compound & space group & case & functional & remark & result \\
\hline
ordered TiGa$_{0.5}$Al$_{1.5}$ & R-3m, No. 166 & - & HSE03 & - & second-order elastic constant C$_{44}$ 101.4 GPa; Hill-averaged Poisson ratio 0.172; longitudinal wave velocity of the polycrystalline aggregate 7.660 km/s; transverse sound velocity v$_{t}$ of the polycrystalline aggregate 4.820 km/s; elastic-constant Debye temperature T$_{D}$ 631.7 K \\
CH$_{4}$N$_{2}$O & P2$_{1}$2$_{1}$2, No. 18 & - & rVV10 & - & lattice constant a 4.122 Å; lattice constant b 6.898 Å; lattice constant c 4.718 Å; theoretical density 1.487 g/cm^3; average nearest-neighbor distance ⟨d$_{NN}$⟩ 1.084 Å; min. O–1NN distance 1.273 Å \\
eta-Cu2In & P63/mmc & - & rVV10 & - & density of states within about 0.2 eV of the Fermi energy 0.174 states/eV per atom \\
Ca3MgW4O16 & C2 & - & DFT-PBEsol & - & atomic volume 12.4 Å3/atom \\
Fe$_{2}$AgGa$_{3}$ & P4/mmm, No. 123 & - & optPBE-vdW & - & formation enthalpy 0.01 eV/atom \\
Ca$_{3}$GeO$_{5}$ & P-43m, No. 215 & (001) in-plane biaxial strain of -1.5%, no out-of-plane cell relaxation & HSEsol & - & calculated electronic band gap 4.02 eV \\
Sc$_{5}$GeTe$_{4}$ & I4/m, No. 87 & under +4.5% shear between [100] and [001] & DFT-r2SCAN & - & density of states within about 0.2 eV of the Fermi energy 0.612 states/eV per atom; strain-induced change in total energy 4.637 meV per atom; τ$_{shear}$ 1.319 GPa \\
Cs$_{2}$Mg$_{2}$KTlTe$_{4}$ & Cm, No. 8 & under +3% shear between [100] and [010] & DFT-r2SCAN & doubtful & m$_{h}$* (harmonic average over directions) 0.751 mₑ \\
Cu3Ag & I4/mmm & - & mBEEF & - & calculated electronic band gap 0.00 eV \\
defect chalcopyrite mercury selenogallate & - & +1% uniaxial strain parallel to [001] & GLLB-SC & - & CBM effective mass 0.14 mₑ \\
ordered PbMg$_{3}$Se$_{2}$Te$_{1.5}$S$_{0.5}$ & Fmm2, No. 42 & -3% biaxial strain parallel to (001) & DFT-HSE06 & - & calculated electronic band gap 1.94 eV \\
Fe$_{5}$Si & Cmmm, No. 65 & - & DFT-PBEsol & - & lattice constant a 2.788 Å; lattice constant b 11.79 Å; lattice constant c 3.882 Å; theoretical density 7.995 g/cm^3; average nearest-neighbor distance ⟨d$_{NN}$⟩ 2.390 Å \\